We ran r2SCAN on HSE06 geometries on Re on Zn's site in wurtzite ZnO (P63mc) (charge +2, spin 3/2, about Cs symmetry, nucleus: Zn with 4 O at 1.90 to 2.15 Å, 3.02 Å from the atom with the most spin) and found that its zinc-67 nuclear quadrupole coupling constant (NQCC) is 36.4 MHz and its local spin population from Voronoi analysis is 0.011 electrons.